{"formula": "indium gallium zinc oxide", "sg": "P2/m, no. 10", "case": "pair made of a gallium-on-zinc antisite defect and an oxygen interstitial, no cation disorder, lowest-energy defect geometry at each charge", "xc": "HSE", "remark": "the pair may not be bound; not checked against measurements", "thermodynamic transition level ε(+1/-1) relative to the valence band maximum at a hydrostatic volumetric strain of -1.5% [eV]": 2.072, "thermodynamic transition level ε(+1/-1) relative to the valence band maximum at a hydrostatic volumetric strain of +1.5% [eV]": 2.135, "ε(+1/-1) − E_VBM at -2% biaxial (001) strain [eV]": 2.383, "ε(+1/-1) − E_VBM at +2% biaxial (001) strain [eV]": 1.821, "Fermi level above EV at which the stable charge state changes between +1 and -1, at -1% strain under uniaxial stress along [100] [eV]": 2.156, "Fermi level above EV at which the stable charge state changes between +1 and -1, at +1% strain under uniaxial stress along [100] [eV]": 2.060}
{"formula": "In-doped rocksalt Al₀.₇₅Sc₀.₂₅N with 4.17% of the cation sites substituted", "case": "σ = 0, single SQS configuration, Al₃₄Sc₁₂In₂N₄₈", "xc": "HSE06 on r2SCAN+rVV10 geometries", "remark": "the same calculation in r2SCAN+rVV10 missed its lab check", "energy referenced to the wurtzite polymorph [meV per formula unit]": 206.6}
{"formula": "a-Ta₂O₅ with an OH site density of 4.7 sites/nm²", "case": "reaction MoO2Br2 → MoO2Br* + Br*, A = 1.27 nm² per cell", "xc": "r2SCAN+rVV10", "remark": "one patch of a glass that a learned potential made; other bonds change too; the saddle may be that of another motion; the slab has a lower form", "dTS(Mo–O) of the bond formed in the reaction [Å]": 1.94, "dTS(Br–Ta) of the bond formed in the reaction [Å]": 2.78, "dTS(Mo–Br) of the bond cleaved in the reaction [Å]": 2.75, "lower bound on the saddle-point imaginary frequency [cm⁻¹]": 21}
{"formula": "reaction Mo(N(CH3)2)* → Mo* + N(CH3)2* on Mo(110) precovered with 10.7 O per nm²", "case": "in-plane cell area 1.12 nm²", "xc": "r2SCAN+rVV10//rev-vdW-DF2", "remark": "this method puts whole depositions too far uphill; the layer rearranges into a higher form than its reference, and a lower one may exist; the layer has a lower arrangement that the search missed", "reaction energy with each species adsorbed separately [eV]": 0.38}
{"formula": "4H-carborundum", "case": "oxygen substitutional on carbon, C site with quasi-cubic stacking, spin magnetic moments of 1 μB in the +1 charge state and 0 μB in the 0 charge state, with the +1 state in a metastable atomic configuration", "xc": "HISS", "mass-weighted structural difference ΔQ = (Σ mi ΔR_i²)^½ between charge states +1 and 0 [amu^½ Å]": 4.20, "largest atom displacement on changing charge state, +1/0 [Å]": 0.60}
{"formula": "tetragonal (P42/nmc) HfO2 with Y on 6.25% of the cation sites and compensating vacancies on 1.56% of the O sites", "case": "clamped to the polar phase's (111) plane at 0% biaxial strain, in its own lowest orientation, one quasi-random Hf30Y2O63 cell", "xc": "GGA-PBEsol", "remark": "not checked against measurements; the tetragonal cell is distorted, and is tetragonal only on average", "average ion-clamped dielectric constant ε∞": 5.08}
{"formula": "gaseous AsH2(SiH3)", "case": "name: (silyl)arsine", "xc": "ωB97M-V//ωB97X-D3(BJ)", "remark": "the ion is at best metastable", "As 4p character of the excess-electron orbital in the relaxed anion [%]": 37, "Si 3p character of the excess-electron orbital in the relaxed anion [%]": 36, "Si 3s character of the excess-electron orbital in the relaxed anion [%]": 13, "H 1s character of the excess-electron orbital in the relaxed anion [%]": 8, "proportion of the added electron's orbital lying outside the occupied shells of the free atoms at the optimized anion geometry [%]": 5, "r.m.s. radius of the attached electron's orbital in the geometry-optimised anion [Å]": 2.6}
{"formula": "HfPtGa", "sg": "P-62c, no. 190", "case": "crystal structure from r2SCAN", "xc": "LAK", "ρ₀λ product along a (constant mean free path approximation) [×10⁻¹⁶ Ω m²]": 85.7, "resistivity–mean free path product for transport along c, constant-λ approximation [×10⁻¹⁶ Ω m²]": 19.3, "ρλ product (constant mean free path, from the direction-averaged conductivity) [×10⁻¹⁶ Ω m²]": 39.9}
{"formula": "a-MoO₃ with 4.1 OH/nm² (Mo native oxide model)", "case": "reaction Ru(tmm)(CO)3 → Ru(tmm)(CO)2* + CO (Ru(tmm)(CO)3 = tricarbonyl(trimethylenemethane)ruthenium) at a full inhibitor layer of acetic acid (bound by AcOH + OH* → C2H3O2* + H2O; 4.1 per nm²), supercell area 1.46 nm², p_gas = 10 Pa", "xc": "transition-state theory on optB88-vdW//r2SCAN+rVV10", "remark": "not checked against measurements; from a constrained structure, not a true saddle; one patch of a glass that a learned potential made; the reference layer relaxed to a lower form; with estimated vibrations", "log10 of the probability of reaction per gas-surface collision at 250 °C": -14.0}
{"formula": "one H2 molecule on free-standing monolayer 1H-MoS2 with two S vacancies, one in each face and as close as they can be", "case": "at the penetration transition state", "xc": "r2SCAN+rVV10", "remark": "the gas bonds to the opening on its way, and may stay there; the molecule splits and forms again on the way; the molecule can also react with the sheet", "frozen-sheet ν̃_harm of the highest guest mode [cm⁻¹]": 3656, "2nd largest harmonic wavenumber from the guest-only partial Hessian (sheet frozen) [cm⁻¹]": 992, "harmonic frequency of the adsorbate's 3rd highest mode (substrate held fixed) [cm⁻¹]": 595, "ν_harm of the permeant's 4th highest vibration with the membrane immobilised [cm⁻¹]": 524, "ν_harm of the permeant's 5th highest vibration with the membrane immobilised [cm⁻¹]": 429, "imaginary frequency along the reaction coordinate with the sheet fixed [cm⁻¹]": 659}
{"formula": "a-In–Ga–Zn–O with cation ratio In:Ga:Zn = 5:1:3", "case": "hydroxyl's O at interstitial H (charge +1)", "xc": "r2SCAN with half a core hole", "remark": "such values missed their lab check; a learned potential made the glass; some sites aren't minima in HSE06; some sites include a lasting rearrangement of the glass", "O K-edge XAS onset energy averaged over 16 sites (at a cross section of 0.25 Mb, broadened by 1 eV, aligned to the experimental ZnO peak) [eV]": 533.30, "photon energy at which the O K-edge absorption cross-section rises to 0.25 Mb (lowest of 16 sites, 1 eV broadening, calibrated on the experimental ZnO peak) [eV]": 532.54, "upper end of the range of oxygen K-edge onsets across 16 sites (defined at 0.25 Mb, 1 eV spectral broadening, energy axis calibrated with the measured ZnO peak) [eV]": 534.35, "standard deviation (1σ) of the O K-edge absorption onset over 16 sites [eV]": 0.51, "⟨E_onset⟩ of O K-edge XAS over the 6 sites bound to 2 In and 1 Zn (σ = 0.25 Mb, 1 eV smearing, energy scale set by the measured ZnO peak) [eV]": 533.17, "mean O K-edge absorption onset over the 5 sites bonded to 3 In (cross-section threshold 0.25 Mb, 1 eV broadening, calibrated to the measured ZnO peak) [eV]": 533.03}
{"formula": "sinoite (disilicon dinitride oxide)", "case": "copper substitutional on silicon, charge -2, spin 1/2, about C1 symmetry, nucleus: Cu with 1 O at 1.85 Å and 3 N at 1.89 to 2.02 Å, part of the defect and with the most spin", "xc": "HSE", "∫(ρ↑ − ρ↓) dV over the atom's Voronoi cell [electrons]": 0.759, "spin-up minus spin-down s occupation in the atom's PAW sphere [electrons]": 0.009, "PAW-sphere p spin population of the atom [electrons]": 0.009, "d contribution to the site's PAW-sphere spin magnetisation [electrons]": 0.728}